Computed values

With r2SCAN, we obtain for diffusion of the pair of substitutional Ti and a vacancy on Rh sites along the Σ5 (310)[001] symmetric tilt grain boundary in CsCl-type RhAl (remark: not checked against measurements; a path might leave an antisite behind; may depend on the cell's width; not relaxed in its magnetic state) a lowest-direction migration energy relative to bulk of -2.29 eV and a migration barrier in the easiest direction minus the bulk's, plus the segregation energy of -3.95 eV.